{"formula": "PdPt3Si2", "sg": "No. 38", "case": "(010) in-plane biaxial strain of -1%", "xc": "PBEsol", "volume [Å³ per atom]": 14.2}
{"formula": "ZrMoMn2Ru4", "sg": "R-3m", "case": "+1.5% biaxial strain in the (0001) plane", "xc": "PET-OMat-S (machine-learned potential)", "energy relative to the unstrained cell [meV/atom]": 7.622, "mean in-plane stress, positive in tension [GPa]": 5.327}
{"formula": "NbO6Sc2Sr", "sg": "No. 155", "case": "at a pressure of 3 GPa", "xc": "PBE", "volume [Å³ per atom]": 12.8}
{"formula": "Si4Ti3W", "sg": "No. 6", "case": "+1% [100] uniaxial strain", "xc": "PW91", "density of states within about 0.2 eV of the Fermi level [states/eV per atom]": 0.556}
{"formula": "Bi4SeTe2", "sg": "No. 166", "case": "+1.6% uniaxial deformation along [1-100], cell otherwise fixed", "xc": "GFN1-xTB (tight binding)", "energy relative to the unstrained cell [meV/atom]": 2.642, "uniaxial stress, positive in tension [GPa]": 1.761}
{"formula": "PtNiAl2", "sg": "P21", "case": "+1.6% biaxial strain in the (010) plane", "xc": "SCAN", "volume [Å³ per atom]": 13.3}
{"formula": "TlTeCl", "case": "sheet", "xc": "PBE", "mean distance to the nearest neighbour [Å]": 2.666, "height between the outermost atoms [Å]": 5.104, "lattice constant a [Å]": 4.576, "lattice constant b [Å]": 6.107, "mean distance from the Tl site to its first shell of neighbours [Å]": 2.542}
{"formula": "NaSb", "sg": "No. 14", "case": "+1.5% [100] uniaxial strain", "xc": "PBE", "mean electron mass [electron masses]": 0.24}
{"formula": "CoRu", "sg": "No. 65", "xc": "r2SCAN", "density of states within about 0.2 eV of the Fermi level [states/eV per atom]": 0.988, "mean Fermi velocity [10⁵ m/s]": 4.752, "spin polarisation near the Fermi level [%]": -29.80, "largest spin moment on one atom [μB]": 2.118}
{"formula": "ordered Hg0.5Zn0.5S0.625Se0.375", "sg": "No. 8", "xc": "Stillinger-Weber (force field)", "lowest optical phonon at the zone centre (negative if imaginary) [cm⁻¹]": 43.20}
{"formula": "HfO3Pb", "sg": "No. 99", "xc": "PBEsol", "density [g/cm³]": 10.20, "mean distance to the nearest neighbour [Å]": 2.137, "lattice constant a [Å]": 4.107, "lattice constant c [Å]": 4.185, "shortest distance from Pb to another atom [Å]": 2.567}
{"formula": "Hf3N6TaTi2", "sg": "No. 12", "xc": "PET-OMAD-S (machine-learned potential)", "volume [Å³ per atom]": 10.6}
{"formula": "AgGaOS", "sg": "Pmm2", "case": "-1.2% biaxial strain in the (010) plane", "xc": "PET-MAD-S 1.6 (machine-learned potential)", "energy relative to the unstrained cell [meV/atom]": 2.762, "mean in-plane stress, positive in tension [GPa]": -2.075}
{"formula": "rhombohedral perovskite AlBiO3", "case": "initial space group R3c", "xc": "WC", "theoretical smallest direct gap [eV]": 2.891}
{"formula": "In2SSeTe", "sg": "No. 160", "xc": "LDA", "density of states within about 0.2 eV of the Fermi level [states/eV per atom]": 0.232}
{"formula": "MgO2Pb", "sg": "No. 99", "xc": "HSE06@PBE", "theoretical band gap [eV]": 2.66}
{"formula": "pre-perovskite O3PbTi", "case": "(110) in-plane biaxial strain of -0.75%", "xc": "r2SCAN", "theoretical smallest direct gap [eV]": 2.787}
{"formula": "In5GaAs6", "sg": "P-4m2", "case": "at 1 GPa", "xc": "MACE-MPA-0 (machine-learned potential)", "remark": "without LO-TO splitting", "top optical phonon [cm⁻¹]": 231}
{"formula": "AlCHfNb", "sg": "No. 156", "xc": "r2SCAN", "density of states within about 0.4 eV of the Fermi level [states/eV per atom]": 0.315}
{"formula": "WSnS4", "sg": "P3m1", "xc": "LDA", "remark": "doubtful: it includes the strain energy of another functional's geometry", "energy of formation [eV per atom]": -0.51}
{"formula": "InO6Sc3", "sg": "No. 8", "case": "(010) in-plane biaxial strain of +1.2%", "xc": "PET-MAD-S 1.6 (machine-learned potential)", "energy relative to the unstrained cell [meV/atom]": 3.441, "mean in-plane stress, positive in tension [GPa]": 3.648}
{"formula": "ordered In0.5Ga0.5Se", "sg": "No. 160", "case": "using the InGaS2 cell parameters", "xc": "PBE", "theoretical band gap [eV]": 0.76}
{"formula": "Mg4As2O9", "sg": "P-3", "case": "P-3 order with 67% unlike pairs", "xc": "MACE-MPA-0 (machine-learned potential)", "remark": "without LO-TO splitting", "top optical phonon [cm⁻¹]": 717}
{"formula": "Al3N2Sb", "sg": "No. 156", "xc": "PBE", "density of states within about 0.2 eV of the Fermi level [states/eV per atom]": 0.200}